Simulation summary

| crystal | symmetry | case | theory | remark | result |
|---|---|---|---|---|---|
| Re2Al | I4/mmm, #139 | vacancy on the Re sublattice (V(Re)) | r²SCAN + dilute-defect thermodynamics | this method missed its lab check on diffusion in compounds | effective (Arrhenius) formation energy at 300 °C (stoichiometric crystal) 2.65 eV; effective (Arrhenius) formation energy at 300 °C (0.2 at.% excess Al) 2.18 eV; effective (Arrhenius) formation energy at 300 °C (0.2 at.% excess Re) 3.11 eV |
| Cu3Al | Pmmn, #59 | native Cu interstitial (Cu(i)), ~⟨10-1⟩ Cu-Cu dumbbell interstitial on the Cu sublattice, b > a | PBEsol + dilute-defect thermodynamics | not checked against measurements | effective (Arrhenius) formation energy at 300 °C (stoichiometric crystal) 3.36 eV; effective (Arrhenius) formation energy at 300 °C (0.2 at.% excess Al) 3.45 eV; effective (Arrhenius) formation energy at 300 °C (0.2 at.% excess Cu) 3.26 eV |
| CuAl | C2/m | interstitial Al, in an open site, not as a dumbbell, lowest such form found, cell with β = 125° | PBEsol + dilute-defect thermodynamics | not checked against measurements | effective (Arrhenius) formation energy at 300 °C (stoichiometric crystal) 1.55 eV; effective (Arrhenius) formation energy at 300 °C (0.2 at.% excess Al) 1.26 eV; effective (Arrhenius) formation energy at 300 °C (0.2 at.% excess Cu) 1.76 eV |
| Al6Re | Cmcm, #63 | antisite Re on the Al sublattice (Re(Al)), crystallographic site with 8 equivalent positions per conventional cell, oriented site-symmetry symbol 2.. | PBEsol + dilute-defect thermodynamics | not checked against measurements | effective (Arrhenius) formation energy at 300 °C (stoichiometric crystal) 2.29 eV; effective (Arrhenius) formation energy at 300 °C (0.2 at.% excess Al) 3.55 eV; effective (Arrhenius) formation energy at 300 °C (0.2 at.% excess Re) 0.48 eV |
| Pd2Al3 | P-3m1, #164 | vacancy on the Pd sublattice (V(Pd)) | RPBE + dilute-defect thermodynamics | the same calculation in r2SCAN missed its lab check on diffusion in compounds | effective (Arrhenius) formation energy at 300 °C (stoichiometric crystal) 0.90 eV; effective (Arrhenius) formation energy at 300 °C (0.2 at.% excess Al) 0.60 eV; effective (Arrhenius) formation energy at 300 °C (0.2 at.% excess Pd) 1.40 eV |
| HfSi | Pnma, #62 | vacancy on the Hf sublattice (V(Hf)) | r²SCAN + dilute-defect thermodynamics | this method missed its lab check on diffusion in compounds | effective (Arrhenius) formation energy at 300 °C (stoichiometric crystal) 2.26 eV; effective (Arrhenius) formation energy at 300 °C (0.2 at.% excess Hf) 4.52 eV; effective (Arrhenius) formation energy at 300 °C (0.2 at.% excess Si) 0.53 eV |
| RuSi | Pm-3m, #221 | antisite Si on the Ru sublattice (Si(Ru)) | RPBE + dilute-defect thermodynamics | not checked against measurements | effective (Arrhenius) formation energy at 300 °C (stoichiometric crystal) 2.77 eV; effective (Arrhenius) formation energy at 300 °C (0.2 at.% excess Ru) 4.10 eV; effective (Arrhenius) formation energy at 300 °C (0.2 at.% excess Si) 1.45 eV |
| RhAl | Pm-3m, #221 | vacancy on the Rh sublattice (V(Rh)) | RPBE + dilute-defect thermodynamics | the same calculation in r2SCAN missed its lab check on diffusion in compounds | effective (Arrhenius) formation energy at 300 °C (stoichiometric crystal) 0.76 eV; effective (Arrhenius) formation energy at 300 °C (0.2 at.% excess Al) 0.00 eV; effective (Arrhenius) formation energy at 300 °C (0.2 at.% excess Rh) 1.52 eV |
| Al2Y | Fd-3m, #227 | native Al interstitial (Al(i)), interstitial void site, not a split interstitial, lowest-energy configuration found | r²SCAN + dilute-defect thermodynamics | not checked against measurements | effective (Arrhenius) formation energy at 300 °C (stoichiometric crystal) 3.86 eV; effective (Arrhenius) formation energy at 300 °C (0.2 at.% excess Al) 3.27 eV; effective (Arrhenius) formation energy at 300 °C (0.2 at.% excess Y) 4.57 eV |
| Rh2Si | Pnma, #62 | native Si interstitial (Si(i)), Si-Rh dumbbell on Rh site, lowest-energy form found | r²SCAN + dilute-defect thermodynamics | not checked against measurements | effective (Arrhenius) formation energy at 300 °C (stoichiometric crystal) 3.98 eV; effective (Arrhenius) formation energy at 300 °C (0.2 at.% excess Rh) 4.92 eV; effective (Arrhenius) formation energy at 300 °C (0.2 at.% excess Si) 2.16 eV |
| Al2Lu | Fd-3m | Lu on Al's site | RPBE + dilute-defect thermodynamics | not checked against measurements | effective (Arrhenius) formation energy at 300 °C (stoichiometric crystal) 1.46 eV; effective (Arrhenius) formation energy at 300 °C (0.2 at.% excess Al) 2.91 eV; effective (Arrhenius) formation energy at 300 °C (0.2 at.% excess Lu) 0.00 eV |
| Al3Hf | I4/mmm | interstitial Al, Al-Al dumbbell on Al's site, oriented about ⟨001⟩, D022 structure | PBEsol + dilute-defect thermodynamics | not checked against measurements | effective (Arrhenius) formation energy at 300 °C (stoichiometric crystal) 1.07 eV; effective (Arrhenius) formation energy at 300 °C (0.2 at.% excess Al) 0.58 eV; effective (Arrhenius) formation energy at 300 °C (0.2 at.% excess Hf) 1.33 eV |
| Mo5Si3 | I4/mcm, #140 | vacancy on the Si sublattice (V(Si)), on the 8-fold Wyckoff site (m.2m) | RPBE + dilute-defect thermodynamics | the same calculation in r2SCAN missed its lab check on diffusion in compounds | effective (Arrhenius) formation energy at 300 °C (stoichiometric crystal) 1.96 eV; effective (Arrhenius) formation energy at 300 °C (0.2 at.% excess Mo) 1.33 eV; effective (Arrhenius) formation energy at 300 °C (0.2 at.% excess Si) 2.95 eV |
| OsAl | Pm-3m, #221 | antisite Os on the Al sublattice (Os(Al)) | r²SCAN + dilute-defect thermodynamics | not checked against measurements; uses lower magnetic states in which it wasn't relaxed | effective (Arrhenius) formation energy at 300 °C (stoichiometric crystal) 1.00 eV; effective (Arrhenius) formation energy at 300 °C (0.2 at.% excess Al) 2.01 eV; effective (Arrhenius) formation energy at 300 °C (0.2 at.% excess Os) 0.00 eV |
| Al2La | Fd-3m, #227 | native La interstitial (La(i)), interstitial void site, not a split interstitial, lowest-energy configuration found | PBEsol + dilute-defect thermodynamics | not checked against measurements | effective (Arrhenius) formation energy at 300 °C (stoichiometric crystal) 5.71 eV; effective (Arrhenius) formation energy at 300 °C (0.2 at.% excess Al) 6.70 eV; effective (Arrhenius) formation energy at 300 °C (0.2 at.% excess La) 4.41 eV |
| Al3Lu | Pm-3m, #221 | vacancy on the Lu sublattice (V(Lu)) | PBEsol + dilute-defect thermodynamics | the same calculation in r2SCAN missed its lab check on diffusion in compounds | effective (Arrhenius) formation energy at 300 °C (stoichiometric crystal) 1.35 eV; effective (Arrhenius) formation energy at 300 °C (0.2 at.% excess Al) 0.15 eV; effective (Arrhenius) formation energy at 300 °C (0.2 at.% excess Lu) 2.90 eV |